Computed values

r²SCAN run on amorphous In-Zn-O with In:Zn = 1:2, In atom (bonded to 5 O; 3.31 Å from the defect) at interstitial H (charge +1; as a hydroxyl; nearest metals Zn at 2.5 Å, Zn at 2.5 Å, In at 2.7 Å, In at 2.9 Å and Zn at 3.1 Å) (remark: such values missed their lab check, which had only other elements; a learned potential made the glass; includes a lasting rearrangement of the glass) finished: quadrupole coupling C_Q of ¹¹⁵In = -200 MHz, field-gradient asymmetry η = 0.50
LAK on r²SCAN geometries run on a-InGaZnO₄ (low density, 5.53 g/cc), In atom (bonded to 5 O; 3.96 Å from the defect) at an O vacancy holding one H (charge +1; as H on metal; the missing O was bonded to 1 In and 2 Zn; nearest metals Zn at 1.5 Å, Zn at 1.6 Å, In at 2.5 Å, Ga at 2.9 Å and Zn at 3.4 Å) (remark: such values missed their lab check, which had only other elements; a learned potential made the glass) finished: quadrupole coupling C_Q of ¹¹⁵In = 198 MHz
LAK on r²SCAN geometries run on amorphous In-Ga-Zn-O (In:Ga:Zn = 1:1:2), In atom (with a share of the trapped electrons; neighbours O at 2.09, 2.12 and 2.28 Å; nearest metal Zn at 2.53 Å; 2.9 Å from the defect) at interstitial H (charge -1; as a hydroxyl; nearest metals Zn at 2.6 Å, Zn at 2.6 Å, Ga at 2.6 Å, Ga at 2.6 Å and In at 2.9 Å) (remark: such values missed their lab check, which had only other elements; a learned potential made the glass; metals trap two of the electrons, and in HSE06 such forms are almost never as stable as charge +1; includes a lasting rearrangement of the glass) finished: quadrupole coupling C_Q of ¹¹⁵In = -404 MHz, field-gradient asymmetry η = 0.80
r²SCAN run on amorphous In-Ga-Zn-O (In:Ga:Zn = 4:1:1), In atom (neighbours O at 2.10, 2.15, 2.25, 2.28 and 2.29 Å; H at 2.09 Å; nearest metal Zn at 3.14 Å; 2.09 Å from the defect) at an O vacancy holding two H (charge 0; as two H on metals; the missing O was bonded to 3 In and 1 Ga; nearest metals In at 2.2 Å, In at 2.2 Å, In at 2.2 Å, Ga at 2.3 Å and In at 3.1 Å) (remark: such values missed their lab check, which had only other elements; a learned potential made the glass) finished: quadrupole coupling C_Q of ¹¹⁵In = 199 MHz, field-gradient asymmetry η = 0.62
HSE06 on r²SCAN geometries run on amorphous In-Ga-Zn-O (In:Ga:Zn = 4:2:3), In atom (bonded to 6 O; 2.75 Å from the defect) at an O vacancy holding two H (charge +2; as one H on metal and a hydroxyl; the missing O was bonded to 3 In; nearest metals In at 2.0 Å, In at 2.2 Å, In at 2.2 Å, Ga at 3.0 Å and Zn at 3.1 Å) (remark: such values missed their lab check, which had only other elements; a learned potential made the glass; the sign means little, as η is near 1) finished: quadrupole coupling C_Q of ¹¹⁵In = 211 MHz
r²SCAN run on amorphous In-Ga-Zn-O (In:Ga:Zn = 3:1:2), In atom (bonded to 5 O at 2.07 to 2.23 Å) (the higher in coupling of 2 such), defect-free, quenched sample 2 (remark: such values missed their lab check, which had only other elements; a learned potential made the glass) finished: quadrupole coupling C_Q of ¹¹⁵In = 327 MHz, field-gradient asymmetry η = 0.46
LAK on r²SCAN geometries run on amorphous In-Ga-Zn-O (In:Ga:Zn = 1:3:2), In atom (bonded to 5 O at 2.09 to 2.30 Å), defect-free, quenched sample 3 (remark: such values missed their lab check, which had only other elements; a learned potential made the glass; the sign means little, as η is near 1) finished: quadrupole coupling C_Q of ¹¹⁵In = 181 MHz
HSE06 on r²SCAN geometries run on amorphous In-Ga-Zn-O (In:Ga:Zn = 2:1:1), In atom (bonded to 5 O at 2.06 to 2.19 Å), defect-free, quenched sample 5 (remark: such values missed their lab check, which had only other elements; a learned potential made the glass) finished: quadrupole coupling C_Q of ¹¹⁵In = 307 MHz
r²SCAN run on amorphous In-Ga-O with In:Ga = 1:2, In atom (bonded to 6 O; 2.52 Å from the defect) at an O vacancy (charge +2; the missing O was bonded to 4 In; nearest metals In at 2.0 Å, In at 2.2 Å, In at 2.5 Å, Ga at 3.2 Å and In at 3.5 Å) (remark: such values missed their lab check, which had only other elements; a learned potential made the glass; includes a lasting rearrangement of the glass; the sign means little, as η is near 1) finished: quadrupole coupling C_Q of ¹¹⁵In = -284 MHz, field-gradient asymmetry η = 0.93
r²SCAN run on amorphous In-Zn oxide (In:Zn = 5:1), In atom (bonded to 5 O; 3.28 Å from the defect) at an O vacancy holding two H (charge 0; as two H on metals; the missing O was bonded to 3 In; nearest metals In at 2.0 Å, In at 2.1 Å, In at 2.3 Å, In at 2.8 Å and In at 3.3 Å) (remark: such values missed their lab check, which had only other elements; a learned potential made the glass) finished: quadrupole coupling C_Q of ¹¹⁵In = 173 MHz, field-gradient asymmetry η = 0.33
LAK on r²SCAN geometries run on amorphous In-Ga-Zn-O (In:Ga:Zn = 10:1:1), In atom (with a share of the trapped electrons; neighbours O at 2.20, 2.20, 2.25 and 2.31 Å; nearest metal In at 2.99 Å; 1.68 Å from the defect) at an O vacancy (charge 0; the missing O was bonded to 3 In; nearest metals In at 1.7 Å, In at 2.1 Å, In at 2.1 Å, In at 3.1 Å and In at 3.6 Å) (remark: such values missed their lab check, which had only other elements; a learned potential made the glass) finished: quadrupole coupling C_Q of ¹¹⁵In = 238 MHz, field-gradient asymmetry η = 0.78
r²SCAN run on amorphous In-Ga-O with In:Ga = 3:1, In atom (bonded to 5 O at 2.09 to 2.23 Å), defect-free, quenched sample 3 (remark: such values missed their lab check, which had only other elements; a learned potential made the glass) finished: quadrupole coupling C_Q of ¹¹⁵In = -118 MHz, field-gradient asymmetry η = 0.82